Within r²SCAN+rVV10, from the Fermi surface, GaPtSr₂Ge₂ (Fmmm) is found to have a mean plasma energy ħω_p of 3.65 eV.
Pd₃Mn₃Si₂As (P-62m) was studied in r²SCAN, from the Fermi surface, where its mean plasma energy ħω_p equals 3.25 eV.
NiSc₃C₄ (Immm) was studied in r²SCAN+rVV10, from the Fermi surface, where its mean plasma energy ħω_p equals 2.65 eV.
La₃H₇ (P-3m1) was studied in r²SCAN+rVV10, from the Fermi surface, where its mean plasma energy ħω_p equals 2.64 eV.
Within r²SCAN+rVV10, from the Fermi surface, ScLa₃Sb₃Te₂ (P6₃/mcm) is found to have a mean plasma energy ħω_p of 2.70 eV.
AgSrGe (P6₃/mmc) was studied in r²SCAN+rVV10, from the Fermi surface, where its mean plasma energy ħω_p equals 4.25 eV.
Al₃Mo₂Zr₃B (P6₃/mcm) was studied in r²SCAN, from the Fermi surface, where its mean plasma energy ħω_p equals 2.87 eV.
Bi₂Pd₂Ra (P4/nmm) was studied in r²SCAN, from the Fermi surface, where its mean plasma energy ħω_p equals 3.91 eV.